- Mo1 Ru1 in Pmma: PBEsol (remark: without LO-TO splitting) highest Γ-point phonon frequency 214 1/cm
- CsTl2InBr4 in P2/m: PET-MAD-S 1.6 (machine-learned potential) E$_{form}$ -1.26 eV/atom
- Br5 Cs2 Hf1 I1 in I4mm, uniaxially strained by -2% along [110]: PET-OMat-S (machine-learned potential) elastic strain energy 0.424 meV per atom, uniaxial stress (tension positive) -0.166 GPa
- Y2SnS in R-3m: LDA atomic volume 23.2 Å³/atom
- CoAsS in Pmn21, +1.2% shear strain between [010] and [001]: PBEsol (remark: without LO-TO splitting) highest Γ-point phonon frequency 404 1/cm
- Ti3Pt2Al in P4/mmm: PET-OMat-S (machine-learned potential) bulk modulus K 152 GPa
- In1 P1 Sn1 in F$\bar{4}$3m: LDA atomic volume 26.2 Å³/atom
- Ca1 In2 P2 in R$\bar{3}$m: HSE06 theoretical band gap E$_{g}$ 1.08 eV
- Ag2 O2 Sr1 in C2/c: r²SCAN (remark: doubtful) E$_{form}$ -1.28 eV/atom
- InB3N4 in P-43m, +2% biaxial strain in the (111) plane, other dimensions held: SCAN elastic strain energy 11.35 meV per atom, average in-plane stress (tensile positive) 11.73 GPa
- Cs1 In1 S2 in R$\bar{3}$m: PBEsol elastic tensor component C$_{33}$ 89.81 GPa, elastic tensor component C$_{44}$ 22.89 GPa, Voigt-Reuss-Hill Poisson ratio ν$_{VRH}$ 0.295, longitudinal sound speed in the polycrystalline material 3.923 km s⁻¹, aggregate shear-wave velocity V$_{S}$ 2.115 km s⁻¹, Debye temperature from elastic constants 236.5 K
- Ti2CuB2 in Cmmm: HSE12s theoretical band gap E$_{g}$ 0.00 eV
- Mg4LaY in F-43m, -1.5% biaxial strain in the (110) plane: r²SCAN (remark: without LO-TO splitting) highest Γ-point phonon frequency 328 1/cm
- V2MoAu in P4/mmm: PET-OMAD-S (machine-learned potential) (remark: without LO-TO splitting) highest Γ-point phonon frequency 282 1/cm
- Ni2CuAg5 in P2/m: LDA total magnetic moment per atom 0.00 μB per atom
- Mo1 Nb1 Ru1 in P3m1: r2SCAN+SOC theoretical band gap E$_{g}$ 0.00 eV
- Si2GeSn in P3m1, -2% biaxial strain in the (10-10) plane: WC mean density of states in a window of roughly ±0.2 eV centred on E$_{F}$ 0.147 states/eV per atom
- cobalt phosphoselenide in P2$_{1}$3: PBEsol+DMFT largest screened d-shell local moment in the paramagnetic phase 0.000 μ_B, maximum instantaneous local moment of a d shell 1.324 μ_B
- Hf2 N4 Nb3 in P$\bar{3}$m1: r²SCAN atomic volume 12.1 Å³/atom
- Al1 Ga3 In1 Sb5 in Imm2: HSE06 theoretical minimum direct band gap 0.795 eV
- Nb3 Zn1 in Pm$\bar{3}$m, lattice parameters set to Zr$_{3}$Zn values: r²SCAN mean density of states in a window of roughly ±0.2 eV centred on E$_{F}$ 1.509 states/eV per atom, Fermi velocity averaged over the Fermi surface 2.795 10⁵ m/s, intraband plasma frequency ω$_{p}$ (isotropic average) 5.077 eV, product of resistivity and electron mean free path, averaged over directions 7.100 10⁻¹⁶ Ω m²
- Au3TaSSe3 in R3m: PET-MAD-S 1.6+D3(BJ) (machine-learned potential) elastic tensor component C$_{44}$ 32.49 GPa, Voigt-Reuss-Hill Poisson ratio ν$_{VRH}$ 0.317, longitudinal sound speed in the polycrystalline material 2.929 km s⁻¹, aggregate shear-wave velocity V$_{S}$ 1.515 km s⁻¹, Debye temperature from elastic constants 170.5 K
- Cr2 Mo6 Sc3 Zr1 in R3m: MACE-MPA-0 (machine-learned potential) arithmetic mean of the Voigt and Reuss shear moduli 59.09 GPa, aggregate Young's modulus Y (VRH) 156.1 GPa, elastic tensor component C$_{11}$ 244.4 GPa, elastic tensor component C$_{12}$ 118.0 GPa, elastic tensor component C$_{13}$ 92.83 GPa, elastic tensor component C$_{33}$ 214.9 GPa
- ordered Sn$_{0.4}$Ge$_{0.6}$ in R3m: r²SCAN (remark: without LO-TO splitting) highest Γ-point phonon frequency 272 1/cm